Simulation summary

h-BN (P63/mmc), C on N's site next to a vacancy of B, at the measured lattice, charge -1, spin 1/2, about C1 symmetry, nucleus: N with 2 B at 1.47 to 1.59 Å and 1 C at 1.59 Å, 1.59 Å from the atom with the most spin
functional: r²SCAN on HSE06 geometries
remark: a lower, rearranged state exists; in a test radical the isotropic part was over 25% off the all-electron value
isotropic ¹⁴N hyperfine coupling a: 1.75 MHz
axial ¹⁴N hyperfine coupling b (A∥ = a + 2b): 3.39 MHz

wurtzite aluminium nitride (P63mc), Hf–Ge complex (Hf_Al–Ge_Al), charge +1, spin 1/2, about C1 symmetry, nucleus: N with 3 Al at 1.89 to 1.91 Å and 1 Ge at 1.92 Å, 1.92 Å from the atom with the most spin
functional: PBEsol on HSE06 geometries
remark: this charge is never the stable one
isotropic ¹⁴N hyperfine coupling a: 41.0 MHz
axial ¹⁴N hyperfine coupling b (A∥ = a + 2b): 3.33 MHz
quadrupole coupling eQVzz/h of ¹⁴N: 1.70 MHz
net spin on the atom (in its Voronoi cell): 0.084 electrons

sinoite (disilicon dinitride oxide), N–N complex (N_O–N_O), charge -1, spin 1/2, about Cs symmetry, nucleus: N with 3 Si at 1.72 to 1.73 Å, 2.65 Å from the atom with the most spin, mean of 2 alike
functional: r²SCAN on HSE06 geometries
remark: this charge is never the stable one; in a test radical the isotropic part was over 25% off the all-electron value
isotropic ¹⁴N hyperfine coupling a: 9.62 MHz
axial ¹⁴N hyperfine coupling b (A∥ = a + 2b): 3.27 MHz

B4 zinc(II) oxide, Na–N complex (Na_Zn–N_O), charge -1, spin 1/2, about C3v symmetry, nucleus: N with 3 Zn at 1.93 Å and 1 Na at 2.30 Å, part of the defect and with the most spin
functional: DD-PBE0 on HSE06 geometries
isotropic ¹⁴N hyperfine coupling a: 25.7 MHz
axial ¹⁴N hyperfine coupling b (A∥ = a + 2b): 38.4 MHz
quadrupole coupling eQVzz/h of ¹⁴N: 5.14 MHz
net spin on the atom (in its Voronoi cell): 0.847 electrons